Simulation summary

Crystal & Space group & Case & Theory & Vacuum work function [eV] \\
\hline
Zr$_{3}$Co$_{2}$PdAl$_{3}$(10$\bar{1}$0) slab & P$\bar{6}$2m, hexagonal & t$_{film}$ = 12.0 Å & r²SCAN & 3.82 \\
YCuAs$_{2}$(100) slab & I4/mmm, tetragonal & t$_{film}$ = 9.6 Å & r²SCAN & 4.37 \\
Fe3Ge2 & R-3m & (10-11) surface, 12.5 Å film & GGA-PBEsol & 4.68 \\
Sc$_{4}$RhInGa$_{2}$(11$\bar{2}$0) slab & R$\bar{3}$m, rhombohedral & t$_{film}$ = 11.8 Å & r²SCAN & 3.89 \\